{"compound": "Gd3NSe3", "space_group": "Pnma", "method": "DFT (r2SCAN)", "field gradient Vzz (N) [×10²¹ V/m²]": -1.09, "field gradient's asymmetry (N)": 0.27, "quadrupole coupling size (N) [MHz]": 0.539, "highest NQR line (N) [MHz]": 0.441}
{"compound": "Cs2SnH4F10", "space_group": "P21/c", "method": "DFT (r2SCAN)", "field gradient Vzz (Cs) [×10²¹ V/m²]": 2.26, "field gradient's asymmetry (Cs)": 0.57, "quadrupole coupling size (Cs) [MHz]": 0.188, "highest NQR line (Cs) [MHz]": 0.039, "field gradient Vzz (Sn) [×10²¹ V/m²]": -5.12, "field gradient's asymmetry (Sn)": 0.21}
{"compound": "Mo2PtC", "space_group": "P-3m1", "method": "DFT (r2SCAN)", "field gradient Vzz (Mo) [×10²¹ V/m²]": 3.05, "field gradient's asymmetry (Mo)": 0.00, "quadrupole coupling size (Mo) [MHz]": 1.62, "highest NQR line (Mo) [MHz]": 0.487, "field gradient Vzz (C) [×10²¹ V/m²]": 0.26, "field gradient's asymmetry (C)": 0.00}
{"compound": "TbNiSn", "space_group": "Pnma", "method": "DFT (r2SCAN)", "field gradient Vzz (Ni) [×10²¹ V/m²]": -2.16, "field gradient's asymmetry (Ni)": 0.96, "quadrupole coupling size (Ni) [MHz]": 8.44, "highest NQR line (Ni) [MHz]": 4.83, "field gradient Vzz (Sn) [×10²¹ V/m²]": 9.70, "field gradient's asymmetry (Sn)": 0.09}